Crystal & Symmetry & System & Theory & Density of states within about 0.4 eV of the Fermi energy [states/eV per atom] \\
\hline
Ag1 Cu2 O4 & C2/c & Zn incorporated on the Cu sublattice, 1 of 8 replaced & N12 & 0.404 \\
Al1 Nb1 Pd2 & P4/mmm & - & DFT (PBEsol) & 0.607 \\